Simulation summary

r²SCAN+rVV10 run on C20H16Br2CuN8O8 (P-1) finished: magnetic moment = 0.02 μ_B/atom
r²SCAN run on BaAcBS4 (P21/m) finished: Ba-site V_zz = 6.48 ×10²¹ V/m², EFG asymmetry (Ba) = 0.38, abs(C_Q) for Ba = 37.0 MHz, frequency of the uppermost Ba NQR line = 18.9 MHz, Ac-site V_zz = -18.7 ×10²¹ V/m², EFG asymmetry (Ac) = 0.54